clean p(2×2)-reconstructed Si(100) surface with asymmetric (buckled) dimers after uptake of 5.1 H atoms/nm², in-plane supercell area: 1.18 nm2
functional: r2SCAN+rVV10
n_bb,broken per simulation cell: 0.0

N adsorbed on clean Ru(0001), coverage 15.9 nm⁻², in-plane supercell area: 0.76 nm2
functional: r2SCAN+rVV10
remark: a rebuilt layer, which a real surface needn't reach
n_bb,broken per simulation cell: 15

initially bare amorphous Al2O3, after adsorbing 2.7 HCl per nm², 1.11 nm² cell
functional: r2SCAN+rVV10
remark: a rebuilt layer, which a real surface needn't reach; one patch of a glass that a learned potential made
n_bb,broken per simulation cell: 1

Br adsorbed on clean Al(110), coverage 8.9 nm⁻², in-plane supercell area: 0.90 nm2
functional: r2SCAN+rVV10
remark: a rebuilt layer, which a real surface needn't reach
n_bb,broken per simulation cell: 7